First-principles data

In experiments on SiO2 (amorphous), the mean surface energy is 0.259 J/m² (296 K, surface in air, HF solution calorimetry). a (010)-oriented SiO2 surface (Cc, no. 9) (13.2 Å thick layer) was studied in BLYP+D3(BJ) (remark: doubtful: it includes the strain energy of another functional's geometry), where its specific surface energy equals 1.9 J/m².